{"compound": "BaPd₉Sr₂", "space_group": "R3̄m, rhombohedral", "method": "r²SCAN", "nearest neighbours (Pd–Pd) [Å]": 2.74, "nearest neighbours (Sr–Pd) [Å]": 3.14, "nearest neighbours (Ba–Pd) [Å]": 3.19}